r²SCAN gives B2 NiAl in Pm-3m a Wulff-shape surface energy Σγ_hkl A_hkl/ΣA_hkl of 1.778 J m-2, a Wulff shape flatness of 1, a degree of elongation of the equilibrium particle shape of 1, a sphericity of the equilibrium crystal shape of 0.91 and a 5 nm particle formation energy of -0.503 eV atom⁻¹.
r2SCAN+rVV10 gives Sr₄Sb₂O in I4mm, No. 107 a mass per unit volume of 4.78 g/cm^3, a decomposition energy (negative if stable) of -77 meV per atom and a crystal binding energy relative to isolated atoms of 4.15 eV atom⁻¹.
HSE06 predicts that AgCu2AsTe4 in I-42m has a ΔHf of -0.12 eV atom⁻¹.
r²SCAN predicts that the (112̄0) surface plane of Co₂Ga₂Ge in P3̄m1, No. 164 (non-spin-polarized) has a surface formation energy of 1.47 J m-2.
r²SCAN predicts that the (100) surface of Ga2Ge2O7 in P21/c has a surface formation energy of 0.55 J m-2.
r²SCAN predicts that Fe₅Ge in P3̄m1, No. 164 has a mass per unit volume of 8.14 g/cm^3, a decomposition energy (negative if stable) of 7 meV per atom, a crystal binding energy relative to isolated atoms of 4.59 eV atom⁻¹ and a DOS at the Fermi level of 0.59 per eV per atom.
r²SCAN predicts that Zr₅Pb₃Ge in P6₃/mcm, No. 193 has a magnetization M of 0.00 μB/atom.
DD-RSH-CAM with spin-orbit coupling gives ScInS3 in I41/amd a calculated energy by which the lowest direct gap exceeds the band gap with the DD-RSH-CAM functional of 0.00 eV.
r2SCAN+rVV10 gives Nb3Ge2 in P4/mbm a G-modulus of 99 GPa and a Young's modulus of 254 GPa.
r²SCAN predicts that Cu₁₆Fe₇PdSn₈Se₃₂ in I4̄2m, No. 121 has a calculated band gap of 0.00 eV.
r²SCAN gives the (323) surface plane of Sc₆Pt₅Ag in Immm, No. 71 a surface formation energy of 1.38 J m-2.
GGA-PBEsol predicts that the (101) surface plane of Zr₄TaAl₃ in I4/mcm, No. 140 has a surface formation energy of 2.02 J m-2.
r²SCAN gives Sr3CaO4 in Pm-3m a slope of wavenumber versus pressure for the highest mode at the Brillouin zone centre of 2.97 cm⁻¹ per GPa, a mode Grüneisen parameter of the highest-frequency zone-center phonon of 0.84, a minimum Grüneisen parameter of zone-center modes above 50 cm⁻¹ of -0.07, a bulk modulus from hydrostatic compression of 98 GPa and a highest Γ-point phonon frequency without LO–TO splitting of 348 cm⁻¹.
r²SCAN gives rubidium tetraperoxoniobate (Rb₃Nb(O₂)₄) in I4̄2m, No. 121 a magnetization M of 0.00 μB/atom.
r²SCAN gives MoCr₂C in Cmcm, No. 63 a cell volume per atom of 10.5 Å^3/atom.
r²SCAN predicts that the (102) surface plane of Be₄Te₃Se in I4̄2m, No. 121 has an Ead (intact CH₄, r2SCAN) of -0.07 eV.